Within DFT-r2SCAN, Zn2TcO4 (space group No. 44) is found to have a formation energy of -1.63 eV/atom.
Within DFT-r2SCAN, GdNi2Sn2 (space group No. 129) is found to have a formation energy of -0.50 eV/atom.
CsAu2Sb (space group No. 129) was studied in r²SCAN+rVV10, where its formation energy equals -0.32 eV/atom.
Co4O(PO4)2Cl (space group P-1) was studied in r²SCAN+U, where its formation energy equals -1.83 eV/atom.
MgScO(BO3) (space group No. 12) was studied in DFT-PBE, where its formation energy equals -2.92 eV/atom.
Within r²SCAN+rVV10, KNi2AlO6 (space group No. 12) is found to have a formation energy of -1.79 eV/atom.
YOs2Si2 (space group I4/mmm) was studied in DFT-PBE, where its formation energy equals -0.71 eV/atom.
LaC4 (space group C2/m) was studied in DFT-r2SCAN, where its formation energy equals -0.22 eV/atom.
In experiments on Cs2O (R-3m), the formation enthalpy is -82.1 kcal/mol, or -1.19 eV/atom (298 K). Within DFT-PBE, Cs2O (space group No. 224) is found to have a formation energy of -0.73 eV/atom.
KLi2WO3F3 (space group R3) was studied in r²SCAN+rVV10, where its formation energy equals -2.77 eV/atom.
Measurements on MnP (Pnma) find a formation enthalpy of -27 kcal/mol (298 K). Within DFT-r2SCAN, MnP (space group No. 225) is found to have a formation energy of -0.46 eV/atom.
NaZnSn2 (space group No. 20) was studied in DFT-r2SCAN, where its formation energy equals -0.10 eV/atom.
Within r²SCAN+U, NiCo(TeO3)2 (space group P21) is found to have a formation energy of -1.20 eV/atom.
NiIr3Si2 (space group P-3m1) was studied in DFT-r2SCAN, where its formation energy equals -0.43 eV/atom.
Within DFT-r2SCAN, NaLa5S8 (space group I-4) is found to have a formation energy of -2.41 eV/atom.
Rb2SrOs2O7 (space group No. 139) was studied in DFT-r2SCAN, where its formation energy equals -1.74 eV/atom.
KNaLaTaO5 (space group No. 129) was studied in DFT-r2SCAN, where its formation energy equals -3.00 eV/atom.
Within r²SCANh, Hf2SnO6 (space group P21/c) is found to have a formation energy of -3.12 eV/atom.
NaZn13-type LaCu13 was studied in r²SCAN+rVV10, where its formation energy equals -0.07 eV/atom.
CaPbF6 (space group No. 148) was studied in DFT-PBE, where its formation energy equals -2.68 eV/atom.
Within r²SCAN+U, YCrGeO5 (space group C2/c) is found to have a formation energy of -2.71 eV/atom.
Within DFT-r2SCAN, Cs4AgHgO4 (space group No. 12) is found to have a formation energy of -1.02 eV/atom.
inverse spinel NiIn2S4 (space group No. 74) was studied in r²SCAN+rVV10, where its formation energy equals -0.70 eV/atom.
Na2CdGeO4 (space group No. 7) was studied in DFT-r2SCAN, where its formation energy equals -1.77 eV/atom.
Within r²SCAN+rVV10, BaPd2Sb2 (space group No. 139) is found to have a formation energy of -0.86 eV/atom.
Fe2RuP (space group No. 82) was studied in DFT-r2SCAN, where its formation energy equals -0.29 eV/atom.
Within HSE06+D3, MoSCl (space group No. 216) is found to have a formation energy of -1.03 eV/atom.
Within DFT-r2SCAN, CaThF6 (space group No. 174) is found to have a formation energy of -4.36 eV/atom.
Within r²SCAN+U, Mn4TiO8 (space group No. 12) is found to have a formation energy of -2.27 eV/atom.
In experiments on Bi2SnTe4 (R-3m), the formation enthalpy is -170.5 kJ/mol, or -0.2524 eV/atom (298 K, EMF). Bi2SnTe4 (space group No. 166) was studied in r²SCAN+rVV10, where its formation energy equals -0.28 eV/atom.
Within DFT-PBE, CsCa4Bi3 (space group No. 123) is found to have a formation energy of -0.72 eV/atom.
Within r²SCAN+U, Co4O3(AsO4)2 (space group No. 2) is found to have a formation energy of -1.26 eV/atom.